We ran DFT-r2SCAN on the defect chalcopyrite Al₂HgS₄ (114) surface and found that its surface formation energy is 0.64 J m⁻².

When the Nb₂ZrN (110) surface (space group P4/nmm) is calculated with DFT-r2SCAN, the surface formation energy is 2.00 J m⁻².

When the Al₄Ru₃Li (310) surface (space group Im3̄m) is calculated with DFT-r2SCAN, the surface formation energy is 2.31 J m⁻².

We ran DFT-r2SCAN on the SnAlTi₆ (202̄1) surface (space group P6̄m2) and found that its surface formation energy is 1.90 J m⁻².

When the (010) surface of Sr3In2UO9 (space group P21/c) is calculated with DFT-r2SCAN, the surface formation energy is 1.19 J m⁻².

When the L10 GaTi (100) surface is calculated with DFT (LDA), the surface formation energy is 2.11 J m⁻².

When the (001) surface of Hf5BN4 (space group I4/m) is calculated with DFT-r2SCAN, the surface formation energy is 1.75 J m⁻².

When the N₂H₈NaAlF₆ (111) surface (space group Fm3̄m) is calculated with DFT-r2SCAN, the surface formation energy is 0.45 J m⁻².

When the (211) surface of L12 YPt3 (space group Pm-3m) is calculated with DFT-r2SCAN, the surface formation energy is 1.89 J m⁻².

When the (010) surface of CdIn2SeS3 (space group Imm2) is calculated with DFT-r2SCAN, the surface formation energy is 0.56 J m⁻².

We ran DFT-r2SCAN on the (112) surface of CuZn7Sn8As16 (space group I-4) and found that its surface formation energy is 0.73 J m⁻².

We ran DFT-r2SCAN on the CrNbSc₂C₃ (010) surface (space group Cmcm) (non-spin-polarized) and found that its surface formation energy is 1.82 J m⁻².

We ran DFT-r2SCAN on the (100) surface of Zr3Si2 (space group P4/mbm) and found that its surface formation energy is 2.17 J m⁻².

When the HgPbAg₂Se₃S (111) surface (space group Cm) is calculated with r²SCAN+rVV10, the surface formation energy is 0.39 J m⁻².

We ran DFT-r2SCAN on the InSbO₃ (001) surface (space group Pna2₁) and found that its surface formation energy is 0.74 J m⁻².

When the chalcopyrite SnMgAs₂ (001) surface is calculated with r²SCAN+rVV10, the surface formation energy is 0.86 J m⁻².